Simulation summary

- subsurface interstitial P under the Si-terminated tetragonal WSi2(112) surface, 1.2 P atoms/nm², most stable site up to 2.15 Å deep: rev-vdW-DF2 (remark: a host atom moved far off its site; metastable, as a structure with a displaced host atom lies over 1 eV lower) P height above the topmost atoms of the clean surface -1.90 Å, shortest d(P–Si) 2.20 Å, shortest d(P–W) 2.27 Å, atoms-in-molecules (AIM) charge of phosphorus -1.37 e
- reaction Cu(hfac)(vtms)* → Cu(vtms)* + hfac* on Al/Cu-terminated η2-CuAl(001) (axes b < c < a), hfac: hexafluoroacetylacetonate, vtms: vinyltrimethylsilane, SiC5H12: rev-vdW-DF2 (remark: this method puts whole depositions too far uphill) ΔrE for separately adsorbed species -0.39 eV
- step Ir(acac)3* → Ir(acac)2* + acac* on the (211) face of iridium precovered by 5.5 NH adsorbates per nm², 1.82 nm² cell, acac: acetylacetonate: r2SCAN+rVV10//rev-vdW-DF2 (remark: the same calculation in rev-vdW-DF2 missed its lab check on clean surfaces' barriers; the layer rearranges into a higher form than its reference, and a lower one may exist; the search may have missed a lower arrangement of the layer; DFT didn't follow the whole path) Ea from the adsorbed reactant 2.15 eV, transition-state energy referenced to the vapour-phase reactant 0.12 eV
- diamond cubic Si (Fd-3m), Au-S pair (Au_Si–S_Si), net spin 2 μB at charge +1 and 1 μB at charge 0: r²SCAN (remark: the spin is unsure; the carrier changes its orbital on the way; from an extrapolated curve; such barriers missed their lab check, and real ones can be far lower) classical activation energy for hole capture at charge 0, from the CC diagram 0.06 eV
- cubic BN, C-O pair (C_B–O_N), charge +1, spin 1/2, about C3v symmetry, nucleus: C with 3 N at 1.44 Å, part of the defect and with the most spin: PBEsol on HSE06 geometries ¹³C Fermi contact term a 144 MHz, axial component b of the carbon-13 hyperfine tensor (A∥ = a + 2b) 77.8 MHz, Voronoi atomic spin population ρ 0.613 electrons
- amorphous Ga-Zn oxide (Ga:Zn = 5:1), Ga atom (bonded to 4 O; 3.39 Å from the defect) at interstitial H (charge -1; as H on metal; nearest metals Ga at 1.5 Å, Ga at 2.7 Å, Ga at 2.8 Å, Ga at 3.2 Å and Zn at 3.4 Å): LAK on r2SCAN geometries (remark: such values missed their lab check; a learned potential made the glass; usually not the lowest form at this charge) C_Q (e²qQ/h) of ⁷¹Ga 15.7 MHz
- monoclinic HfO2 (P2_1/c), La-Cu pair (La_Hf–Cu_i), charge +1, spin 1/2, about C1 symmetry, nucleus: La with 7 O at 2.23 to 2.46 Å, part of the defect, 3.07 Å from the atom with the most spin: HSE06 (remark: hardly checked against measurements for such a metal; the isotropic part lacks core polarization) ¹³⁹La Fermi contact hyperfine coupling -4.59 MHz, anisotropic ¹³⁹La hyperfine coupling constant b (A∥ = a + 2b) 0.50 MHz
- bare a-Al2O3 surface, C atom (bonded to 3 H and Si; one of 3 alike) of intact adsorbed SiMe3Cl, coverage 0.90 per nm²: r2SCAN on r2SCAN+rVV10 geometries (remark: one small patch, and a learned potential made the glass; at best metastable, as a reacted form is lower) Q_Bader of C (ground state) -0.77 e, Bader charge on C in the core-hole state, including the charge of the hole -1.44 e, Bader electrons gained by the adsorbate upon core-hole creation (overestimates the charge transfer) 0.06, initial-state ΔBE(C 1s) range across like atoms (max − min) 0.38 eV
- 4H-SiC, Al-Si pair (Al_Si–Si_C), on the quasi-cubic site of C and the quasi-cubic site of Si, net spin 1 μB at charge 0 and 0 μB at charge -1: DD-r2SCAN + one-dimensional multiphonon theory with HSE06 coupling (remark: the pair isn't bound at some charges; from an extrapolated curve; other routes probably dominate; such values missed their lab check badly, and real capture can be far faster) direct multiphonon-emission cross section for valence-band hole capture at 300 K, q = -1 1.7e-21 cm²
- α-cristobalite SiO2(101) with 2.4 –OSiMe3 and 2.4 OH per square nanometre, reaction O-H* + WF6 → O-WF5* + HF (first ligand exchange), 1.63 nm² cell: r2SCAN+rVV10 length of the new tungsten–oxygen bond in the reaction product 1.84 Å
- hydroxylated w-ZnO(0001) with a bridging OH coverage of 5.6 nm⁻², Br atom (in Br3Sn; bonded to Sn, and to Zn of the surface; one of 2 alike) of the adsorbed product of the step O-H* + SnBr4 → O-SnBr3* + HBr, coverage 0.92 per nm²: PBEsol ΔSCF on r2SCAN+rVV10 geometries (remark: its lab check passed, but had no case like this; the slab has an unscreened polarization field; the slab's own field lowers the top's lines by roughly 0.2 eV against the substrate's; the product may have lower forms) Br 3d5/2 BE (vs. E_vac of the adsorbate-free surface, one-point calibration to experiment) 72.18 eV
- BiSbTe3 (P2/m), Mn on Bi's site, an ordered alloy: r2SCAN+rVV10 with HSE06 band edges (remark: a further charge may be stable; this method missed its lab check) q_max (stable charge states) 0.00 e, lower end of the stable charge-state range -1 e
- ordered Hf0.5Zr0.5O2 (Pc), C-Ti pair (C_O–Ti_Hf), polar orthorhombic phase, Hf and Zr in alternate (001) planes, charge -2, on the O site with 2 Hf at 2.12 to 2.24 Å and 2 Zr at 2.15 to 2.26 Å: r²SCAN (remark: such values missed their lab check) initial-state O 1s core-level shift (CLS, binding-energy scale) from pristine bulk for one atom in the shell 3.3 Å from the defect center, higher in value of the shell's 2 site classes -0.35 eV, initial-state ΔEB(O 1s), defective minus perfect crystal, for a single atom 3.4 Å from the defect centre (lower signed value of 2 site types there) -0.35 eV, initial-state O 1s core-level shift (CLS, binding-energy scale) from pristine bulk for one atom in the shell 3.4 Å from the defect center, higher in value of the shell's 2 site classes -0.28 eV, initial-state chemical shift of the oxygen 1s binding energy for one atom 3.6 Å from the centre of the defect, referenced to the perfect lattice -0.33 eV, initial-state chemical shift of the oxygen 1s binding energy for one atom 4.9 Å from the centre of the defect, referenced to the perfect lattice -0.38 eV
- freestanding ZrO2 membrane with (010) faces and 6 cation layers, derived from the polar oIII polymorph (Pca2_1), polar axis c, 2×1 cell, bare, doped with 1 Al for Zr and 1 interstitial H per 54 Å² cell, dopants in the middle layers: LDA on r2SCAN+rVV10 geometries (remark: not checked against measurements) energy to incorporate Al from α-Al₂O₃ and H2O while expelling monoclinic ZrO2 0.204 eV per Al, magnitude of the doping-induced change in the vacuum-level step 0.11 eV
- amorphous In-Ga-Zn-O (In:Ga:Zn = 1:2:1), O atom (bonded to 1 In, 1 Ga and 1 Zn; 3.72 Å from the defect) at interstitial H (charge -1; as H on metal; nearest metals Ga at 1.7 Å, In at 2.1 Å, Zn at 3.5 Å, Ga at 3.6 Å and Ga at 3.8 Å): r²SCAN (remark: such values missed their lab check; a learned potential made the glass; usually not the lowest form at this charge; includes a lasting rearrangement of the glass) ¹⁷O NMR quadrupolar coupling parameter C_Q 3.72 MHz, asymmetry parameter of the nuclear quadrupole interaction 0.66
- a-In-Ga-O (cation ratio In:Ga = 1:5), O atom (neighbours Ga at 1.84 Å (which has 4 O), Ga at 1.89 Å (3 O), In at 2.48 Å (6 O); 2.78 Å from the defect) at interstitial H (charge -1; as H on metal; nearest metals Ga at 1.6 Å, Ga at 2.9 Å, In at 3.4 Å, In at 3.4 Å and Ga at 3.5 Å): HSE06 ΔSCF on r2SCAN geometries (remark: not checked against measurements; a learned potential made the glass; usually not the lowest form at this charge; without the cell's charged background, about 0.2 eV higher per unit of positive charge) oxygen 1s core-level binding energy minus its mean value in the film without defects -0.26 eV
- Pt2Si (I4/mmm), free-standing 0.45 nm diameter [001] nanowire, 6 atoms per repeat, as Pt4Si2: r²SCAN (remark: partly reconstructed from the ideal cut) N(EF) (with broadening, EF within the gap) 0.461 states/(eV atom)
- β-Si3N4(0001) with NH2 at 6.0 × 10¹⁴ cm⁻² and NH at 6.0 × 10¹⁴ cm⁻², reaction N-H* + SiH2Me2 → N-SiHMe2* + H2 (first ligand exchange), 1.50 nm² cell: transition-state theory on r2SCAN+rVV10 (remark: this method missed its lab check on barriers) log10 of the barrier-crossing rate in s⁻¹ per vacant site from the gas phase at 100 °C and 1 Torr -14.4, log10 of the barrier-crossing rate in s⁻¹ per vacant site from the gas phase at 200 °C and 1 Torr -11.2, log10 of the barrier-crossing rate in s⁻¹ per vacant site from the gas phase at 300 °C and 1 Torr -9.1, log10 of the barrier-crossing rate in s⁻¹ per vacant site from the gas phase at 400 °C and 1 Torr -7.6, decadic logarithm of the unimolecular rate constant (s⁻¹) for reaction of the adsorbed complex at 100 °C -7.1, decadic logarithm of the unimolecular rate constant (s⁻¹) for reaction of the adsorbed complex at 200 °C -3.1
- the reaction IrF6* → IrF5* + F* on Si-terminated IrSi(011) (axes b < a < c) precovered with 3.8 N(CH3)2 per nm², 1.57 nm² cell: harmonic transition-state theory on r2SCAN+rVV10//rev-vdW-DF2 (remark: the same calculation in rev-vdW-DF2 missed its lab check on clean surfaces' barriers; the layer rearranges into a higher form than its reference, and a lower one may exist; may be too fast, as any rise to the separated fragments isn't counted) log10 of the forward rate constant in s⁻¹ at 200 °C 8.0, log10 of the forward rate constant in s⁻¹ at 300 °C 8.8, log10 of the forward rate constant in s⁻¹ at 400 °C 9.3
- bare Ge(100)-p(2×2), buckled-dimer reconstruction, reaction ZnEt2 → ZnEt* + Et* (dissociative adsorption), 1.28 nm² cell: r2SCAN+rVV10 (remark: not checked against measurements) adsorption energy before reaction (negative if bound) -0.88 eV, reaction energy ΔE, separated reactants → product -2.33 eV, energy of the product at the best site found, relative to the separated reactants -2.41 eV
- SiO2 on Si0.75Ge0.25(110) biaxially strained to the Si lattice constant, Si dangling bond (backed by two Si and one Ge) with added F (charge 0; 0.3 Å into the Si0.75Ge0.25 from the interface; nearest its centre are F at 0.8 Å, Si at 0.8 Å and Si at 2.6 Å) in a stack: PBEsol on HSE06 geometries (remark: atoms' shifts narrowly missed their lab check; one small model of the interface) defect-induced initial-state O 1s binding-energy shift averaged over 3 atoms 3.3 Å from the defect center (lower-valued of 2 site types at that distance) -0.07 eV, initial-state contribution to the defect-induced O 1s binding-energy shift ΔEB of an individual atom 3.3 Å from the defect center (algebraically higher of 2 distinct shifts at that distance) 0.01 eV, initial-state Si 2p binding energy shift due to the defect, for a single atom 3.3 Å from the defect centre -0.02 eV, initial-state Si 2p binding energy shift due to the defect, for a single atom 3.4 Å from the defect centre -0.03 eV, mean initial-state Si 2p core-level shift (CLS) in binding energy due to the defect for 2 atoms at 3.7 Å from its centre -0.04 eV, initial-state Si 2p binding energy shift due to the defect, for a single atom 3.8 Å from the defect centre -0.01 eV
- Ga vacancy near the interface between HfO2 and GaN(0001), 3.5 Å into the GaN from interface 1, the Ga face, (0001), of GaN against HfO2, at a site bonded to 4 N: TASK (remark: one site in one model; a metastable level in HSE06; the same calculation in HSE06 missed its lab check) ε(-1/-2) − E_VBM, GaN 0.97 eV
- gas-phase protolysis Hf(N(CH3)2)3Cp + N2H4 → Hf(N(CH3)2)2(NH2NH)Cp + HN(CH3)2: transition-state theory with Eckart tunneling on PW6B95-D3(BJ)//ωB97X-D3(BJ) (remark: the same calculation in ωB97M-V missed its lab check on rates) log10 k_HPL at 100 °C (k in cm³/molecule/s) -19.0, log10 k_HPL at 200 °C (k in cm³/molecule/s) -18.4, log10 k_HPL at 300 °C (k in cm³/molecule/s) -18.0, log10 k_HPL at 400 °C (k in cm³/molecule/s) -17.6
- protonolysis reaction Rh(OH)2Cl(g) + H2O(g) → Rh(OH)3(g) + HCl(g): ωB97X-D3(BJ) length of the reacting Rh–Cl bond in the first reactant 2.22 Å, Rh-Cl Mayer BO (reacting bond, reactant 1) 0.97, net charge on the Rh atom in reactant 1 by Hirshfeld partitioning 0.56 e, r(H-O) for the reacting bond of reactant 2 0.96 Å, Mayer bond order in reactant 2 of the H–O bond involved in the reaction 1.00
- gaseous CoEt(CO)4, name: tetracarbonyl(ethyl)cobalt: binary-encounter-Bethe (BEB) theory on G0W0 levels//ωB97X-D3(BJ) (remark: not checked against measurements) total electron impact ionisation cross-section at 10 eV 0.276 Å², total electron impact ionisation cross-section at 12 eV 0.892 Å², total electron impact ionisation cross-section at 15 eV 2.10 Å², total electron impact ionisation cross-section at 20 eV 5.80 Å², total electron impact ionisation cross-section at 30 eV 12.5 Å², total electron impact ionisation cross-section at 50 eV 18.9 Å²
- am-InGaZnO4, Zn atom (bonded to 5 O; 3.87 Å from the defect) at an O vacancy (charge +2; the missing O was bonded to 1 In, 1 Ga and 2 Zn; nearest metals Zn at 1.9 Å, Ga at 2.0 Å, Zn at 2.4 Å, In at 2.5 Å and Ga at 3.2 Å): LAK on r2SCAN geometries (remark: such values missed their lab check; a learned potential made the glass) QCC C_Q for Zn-67 12.3 MHz
- diffusion of the pair of substitutional Mg and a vacancy on Si sites in bulk MnP-type NiSi: RPBE (remark: not checked against measurements) migration energy (Em) 1.23 eV
- gaseous Hf(OMe)3(OSiMe3)⁺, doublet, cation of: trimethoxo(trimethylsiloxo)hafnium: ωB97X-D3(BJ) Hirshfeld spin density on the trimethylsiloxo ligand 0.99
- a-Ga-Zn-O (cation ratio Ga:Zn = 1:5), O atom (bonded to 4 Zn at 1.93 to 2.08 Å), defect-free, quenched sample 6: r2SCAN with semicore states (remark: such values missed their lab check; a learned potential made the glass) ¹⁷O NMR quadrupolar coupling parameter C_Q -1.96 MHz
- amorphous LaAlO3, one H2 molecule, at one cell's bottleneck, in a ring of 2 Al, 4 La and 6 O atoms, centred 1.61 Å from the nearest atom of the undisturbed glass, closest contact H to O 1.61 Å, at the transition state: r2SCAN+rVV10 (remark: a learned potential made the glass; bonds of the glass change; for the intact gas, which may also react with the glass) ω_harm of the guest (highest mode, fixed host) 3620 cm-1, 2nd highest harmonic vibrational wavenumber of the guest in the rigid glass 1350 cm-1, 3rd highest harmonic frequency of the guest (host atoms fixed) 970 cm-1, harmonic vibrational frequency of the guest's 4th highest mode with the glass atoms frozen 810 cm-1, harmonic vibrational frequency of the guest's 5th highest mode with the glass atoms frozen 660 cm-1
- Sn at the Ir(111)/TiN(111) coincidence interface with Ti-terminated TiN, one solute atom per 1.02 nm², matched at 16:13 surface cells, rotated by 13.9°, TiN strained by 0.8% and 0.8%: RPBE (remark: the same calculation in r2SCAN missed its lab check; an idealized interface, with no sites tried inside the TiN; the conductor would break within itself first) Rice-Wang change in work of separation per solute atom, solute on the Ir fracture surface (negative if embrittling) -1.83 eV
- amorphous In-Ga-Zn-O (In:Ga:Zn = 10:1:1), O atom (bonded to 4 In; 3.75 Å from the defect) at interstitial H (charge -1; as a hydroxyl; nearest metals Ga at 2.5 Å, In at 2.7 Å, In at 2.9 Å, In at 2.9 Å and In at 2.9 Å): HSE06 on r2SCAN geometries (remark: such values missed their lab check; a learned potential made the glass; metals trap two of the electrons, and in HSE06 such forms are almost never as stable as charge +1) ¹⁷O NMR quadrupolar coupling parameter C_Q 2.13 MHz